RbMg4Bi3 [P4/mmm]; r2SCAN+D3(BJ); mean electron effective mass 0.37 m_e
Cs4ZnCdSb2H2 [Pm], -1% uniaxial strain along [001]; PBEsol; mean electron effective mass 0.37 m_e
ordered Mg1.5Zn0.5PbS2Se [#1], (001) biaxial strain, ε = +1.5%; r2SCAN; mean electron effective mass 0.60 m_e
BaBi2O6 [#162]; r2SCAN; mean electron effective mass 0.46 m_e
C6H4BCl3N2Se [#12], external pressure of 6 GPa; r2SCAN+D3(BJ); mean electron effective mass 2.33 m_e
BaCrO4 [#88], external pressure of 10 GPa; LDA; mean electron effective mass 3.16 m_e
BaSrScSbO6 [#146]; r2SCAN; mean electron effective mass 0.58 m_e
AgAlSTe [#1], ordering with P1 symmetry, 58% of pairs unlike; PBEsol; mean electron effective mass 0.17 m_e
ZnIn2Se4 [P-42m]; r2SCAN; mean electron effective mass 0.14 m_e
SrPbH2O2ClBr [#156], uniaxial strain ε = +0.8% along [11-20]; PBEsol; mean electron effective mass 0.46 m_e
MgSc2O4 [Cmce], on the lattice of MgLu2O4; PBEsol; mean electron effective mass 1.17 m_e
HP1-SiS2 [P21/c], +1.2% shear strain between [010] and [100]; TASK; mean electron effective mass 0.75 m_e
LaKF4 [#123], at the lattice parameters of LaAgF4; PBEsol (remark: doubtful); mean electron effective mass 4.08 m_e
LiLuRhSb [#216], at the lattice parameters of LiScRhSb; HISS; mean electron effective mass 0.32 m_e
SrAg2Se2 [#15]; PBEsol (remark: doubtful: it relaxed to a cell whose proportions differ from the given one's by over 8%); mean electron effective mass 0.16 m_e
higher manganese silicide Mn4Si7, under uniaxial strain of +1.6% in the [001] direction, other dimensions fixed; r2SCAN; mean electron effective mass 1.77 m_e